According to PET-OMAD-S+D3(BJ) (machine-learned potential), In3AlGaAs5 in Cm has an average volume per atom of 25.1 Å³/atom.
According to PBEsol, a (001)-oriented film of TiSi2 (ca. 8 Å thick) has an average DOS within approximately ±0.2 eV of the Fermi level of 0.744 states/eV per atom.
According to LDA, a substitutional Sb impurity at the Se site in MoSSe in No. 187 (+2% (0001) epitaxial strain, dopant fraction 1/8) (remark: doubtful: it includes the strain energy of another functional's geometry) has a substitutional energy of 1.99 eV.
According to SevenNet-l3i5 (machine-learned potential), a Mn3Ir(10-10) slab in No. 194 (4.5 Å thick film) has a surface energy of 2.16 J m⁻².
According to PBE+rVV10L, a substitutional Pb impurity at the In site (site 1 of 4) in ordered InP0.75As0.25 in No. 1 (1/16 substitution) (remark: doubtful) has a M_tot per cell of 0.297 μB and a largest local magnetic moment (spin contribution) of 0.026 μB.
At the PBEsol level, the (100) surface of HfCoNiSi2 in I-4m2 (3.7 Å film) shows a work function Φ of 4.46 eV.
At the r²SCAN level, a TaAsP(100) slab in No. 12 (15.9 Å thick film) (remark: doubtful: it includes the strain energy of another functional's geometry) shows a surface energy of 1.70 J m⁻².
According to PET-OMat-S (machine-learned potential), a neutral Cd vacancy defect in a sheet of CdNiTiTe4 (28-atom supercell, referenced to the pure elements) has a defect formation energy of 0.45 eV.
At the PBE level, a neutral Bi interstitial in half-Heusler LaPtBi in F-43m (24-atom cell, from the pure elements) (remark: doubtful) shows a defect formation energy of 2.82 eV.
At the SevenNet-l3i5 (machine-learned potential) level, HfGeSi2O8 in No. 119 shows a maximum phonon frequency at Γ (simulation cell) of 1045 cm^-1.
According to r²SCAN, a neutral Si self-interstitial in diamond cubic Si in No. 227 (54-site supercell) has a maximum host-atom displacement of 0.082 Å.
At the PBE level, Mg2ZnSi2GeP6 in No. 8 shows an average DOS within approximately ±0.4 eV of the Fermi level of 0.239 states/eV per atom.